Hg2Zn4Se4TeS in Cm by DFT-PBEsol -> lowest ω_opt(Γ) (< 0 if imaginary) 16.83 cm^-1
TaAg2Al3 in P4mm by DFT-PBEsol -> lowest ω_opt(Γ) (< 0 if imaginary) 39.81 cm^-1
InZrSe in P4/nmm by SevenNet-0 (machine-learned potential) -> lowest ω_opt(Γ) (< 0 if imaginary) 55.64 cm^-1
AgLaSi in I41md, +2.4% biaxial strain parallel to (001) by DFT-PBEsol -> lowest ω_opt(Γ) (< 0 if imaginary) 74.17 cm^-1
RbKPtC2 in P3m1 by DFT-PBEsol -> lowest ω_opt(Γ) (< 0 if imaginary) 42.40 cm^-1
Ga2B2As3Sb in R3m by DFT-PBEsol -> lowest ω_opt(Γ) (< 0 if imaginary) 51.94 cm^-1
Hf2SnPtSe8 in P2/m, -1.2% uniaxial strain along [100] by r2SCAN+D3(BJ) -> lowest ω_opt(Γ) (< 0 if imaginary) -59.43 cm^-1
A15 V3Ge by DFT-HSE06 -> lowest ω_opt(Γ) (< 0 if imaginary) 135.5 cm^-1
Na3VH6 in R-3, on the lattice of Na3CrH6 by DFT-HSE06 (remark: doubtful: the run may have ended in a false, metastable or unconverged electronic or spin state) -> lowest ω_opt(Γ) (< 0 if imaginary) -1396 cm^-1
RbCdBiI6 in P312, at 6 GPa by DFT-PBEsol -> lowest ω_opt(Γ) (< 0 if imaginary) -40.13 cm^-1, orientationally averaged electronic relative permittivity εr,∞ 5.958, static refractive index n(0) averaged over directions 2.441, birefringence Δn (ne − no) -0.059
Zn2Hg2CdS5 in R3m by SevenNet-0 (machine-learned potential) -> lowest ω_opt(Γ) (< 0 if imaginary) 23.52 cm^-1
Sr6S5Se in C2/m by r2SCAN+D3(BJ)-ATM -> lowest ω_opt(Γ) (< 0 if imaginary) 99.34 cm^-1, orientationally averaged electronic relative permittivity εr,∞ 4.370, static refractive index n(0) averaged over directions 2.090
Rb2NaCaF6 in Fm-3m by PET-MAD-S 1.6 (machine-learned potential) -> lowest ω_opt(Γ) (< 0 if imaginary) -63.43 cm^-1
MgTe in F-43m, -1% uniaxial strain along [110] by DFT-r2SCAN -> lowest ω_opt(Γ) (< 0 if imaginary) 239.1 cm^-1, κl,avg (300 K) 18.31 W m-1 K-1, direction-averaged lattice contribution to the thermal conductivity at 300 K with every element isotopically pure 19.39 W m-1 K-1
Fe2MnSi3 in Cmmm, lattice parameters set to MnFe2Ge3 values by PET-OMat-S (machine-learned potential) -> lowest ω_opt(Γ) (< 0 if imaginary) 164.2 cm^-1
Ta3Ti3C4Si2 in P3m1 by PET-OMAD-S (machine-learned potential) -> lowest ω_opt(Γ) (< 0 if imaginary) 63.39 cm^-1
Ge2S3Se in Pm, -1% biaxial strain parallel to (100) by r2SCAN+rVV10 -> lowest ω_opt(Γ) (< 0 if imaginary) 102.9 cm^-1
Ag5Sc in P4/mmm by MACE-MPA-0 (machine-learned potential) -> lowest ω_opt(Γ) (< 0 if imaginary) 76.01 cm^-1
Bi2Mn2Ba in P-3m1 by DFT-HSE06 (remark: not the ground state) -> lowest ω_opt(Γ) (< 0 if imaginary) 44.77 cm^-1
Pt3IrSi2 in P-4m2 by DFT-PBEsol -> lowest ω_opt(Γ) (< 0 if imaginary) 96.24 cm^-1, phonon-limited basal-plane resistivity at 300 K 2.662 micro-ohm cm, phonon-limited electrical resistivity ρc at 300 K 2.845 micro-ohm cm, λe-ph 0.095, 300 K electron mean free path 64.63 nm
cesium hexafluoroaurate in R-3m, +0.5% biaxial strain parallel to (0001) by DFT-r2SCAN -> lowest ω_opt(Γ) (< 0 if imaginary) -39.77 cm^-1
Ir2Nb3Zr3 in R32 by DFT-PBEsol -> lowest ω_opt(Γ) (< 0 if imaginary) 108.7 cm^-1, phonon-limited basal-plane resistivity at 300 K 34.13 micro-ohm cm, phonon-limited electrical resistivity ρc at 300 K 33.73 micro-ohm cm, λe-ph 0.455, 300 K electron mean free path 4.058 nm
PtHgCl6 in C2/m, ε_[001] = +1.5%, uniaxial by HSE06+D3 -> lowest ω_opt(Γ) (< 0 if imaginary) 28.22 cm^-1
GaInSc2N4 in P2/m by DFT-PBEsol -> lowest ω_opt(Γ) (< 0 if imaginary) 91.35 cm^-1